Sn2IrLa2 (space group C2/m) was studied in DFT (r2SCAN), where its absorption of a small sphere in water (400 to 700 nm) equals 15 μm²/μm³ and its absorption of a small sphere in water (700 to 1350 nm) equals 6.2 μm²/μm³.
Sn2Sr5P6 (space group Pbam) was studied in r2SCAN+rVV10, where its mean Bader basin volume (Sr) equals 19.4 Å³, its mean Bader basin volume (Sn) equals 22.1 Å³ and its mean Bader basin volume (P) equals 34.4 Å³.
Within DFT (r2SCAN), PdSr2P2 (space group C2/m) is found to have a mean Bader basin volume (Sr) of 19.2 Å³, a mean Bader basin volume (Pd) of 23.4 Å³ and a mean Bader basin volume (P) of 28.6 Å³.
Within DFT (r2SCAN), SnV2Ti (space group Ama2) is found to have a log moment slope with log volume of 2.56 and a hydrostatic bulk modulus of 115 GPa.
Within DFT (r2SCAN), CaAu4ZnGa2 (space group R-3m) is found to have a bulk modulus of 78 GPa.
Mn4Pd7Pt (space group P-1) was studied in DFT (r2SCAN), where its plasma frequency equals 4.23 eV, its rms Fermi velocity equals 4.95 ×10⁵ m/s, its resistivity times mean free path equals 14.7 ×10⁻¹⁶ Ω m², its lowest plasma frequency equals 3.64 eV, its highest plasma frequency equals 4.79 eV and its resistivity times mean free path along best axis equals 12.3 ×10⁻¹⁶ Ω m².
Y3Pd4Zn2 (space group C2/m) was studied in DFT (r2SCAN), where its absorption of a small sphere in water (400 to 700 nm) equals 23 μm²/μm³ and its absorption of a small sphere in water (700 to 1350 nm) equals 5.1 μm²/μm³.
Within DFT (r2SCAN), AgPdCa6 (space group I4/mmm) is found to have a mean Bader charge (Ca) of 0.66 e, a mean Bader charge (Pd) of -2.09 e and a mean Bader charge (Ag) of -1.85 e.